First-principles data

crystal; case; functional; remark; adsorption energy (negative if bound) [eV]
Si3H8 adsorbed on Si-terminated C54-TiSi2(111) precovered with 10.3 Cl per nm²; 1.36 nm² cell; optB88-vdW//rev-vdW-DF2; "the same calculation in rev-vdW-DF2 missed its lab check on clean surfaces; the surface itself rearranges; the layer rearranges into a lower form than its reference; an adsorbed state may be short-lived; it may split as it lands; the layer has a lower arrangement that the search missed; may include a further rebuilding of the surface"; -0.50